DFT results

| Formula | Space group | Case | Method | Result |
|---|---|---|---|---|
| BaMgO2 | Cmcm | (010) surface | r²SCAN | surface energy per unit area 0.95 J/m^2 |
| Y-Ni-Ga compound Y2Ni9Ga | #65 | - | r²SCAN | highest magnetic moment on any atom 0.45 μB; net magnetization 0.14 T; magnitude of the spin polarization at the Fermi level 46 %; energy of the lowest non-ferromagnetic order relative to the ferromagnetic state 14 meV per magnetic atom |
| Nb10Ge7 (niobium germanide) | #162 | F interstitial | r²SCAN | binding energy for single-F insertion 1.46 eV; V(host + one F atom) − V(host) 8.1 Å³; change in total magnetic moment of the cell on adding one F atom 0.00 μB |
| YZn11 | I41/amd | - | r²SCAN | bulk modulus 97 GPa |